At the PBEsol+DMFT level, Ti2NbMn3 in P4/mmm shows a theoretical band gap of 0.0 eV. At the HSE06 level, V(Zn)^0 in BaZnGa in Pnma (24-atom cell, from the pure elements) (remark: doubtful: it includes the strain energy of another functional's geometry) shows a formation energy of 0.9 eV. According to PET-OMAD-S (machine-learned potential), SrMgHfPt2 in I-4m2 (remark: without LO-TO splitting) has a highest zone-center phonon frequency of 292 cm-1. At the PBEsol level, the (1 0 0) facet of BaFeRhP2 in I-4m2 (7.7 Å film) shows a surface energy of 1.4 J/m2. According to r2SCAN, the (11-20) facet of TlBr in P63/mmc (11.2 Å film) has an ionization energy of 5.3 eV. According to PBEsol, V(Sb)^0 (next to 5 Ga and 2 Sb) in InGa3AsSb3 in Cm (32-atom cell, from the pure elements) has a formation energy of 0.7 eV. At the LDA level, a nanosheet of 2H-CdI2 (2 layers) shows an electron affinity of 4.0 eV. At the BEEF-vdW level, the (0001) facet of Mg4PdZn2 in R-3m (21.6 Å film) (remark: doubtful: it includes the strain energy of another functional's geometry) shows a surface energy of 0.8 J/m2.